First-principles data

Compound	System	Theory	Result
AuCu3-type YPt$_{3}$	-	MACE-MPA-0 (machine-learned potential)	lowest optical phonon at the zone centre (negative if imaginary) 93.60 cm⁻¹
Sn$_{3}$SO$_{6}$	nanosheet, same cell size and shape as Pb$_{3}$SO$_{6}$	PBEsol	electron affinity 3.70 eV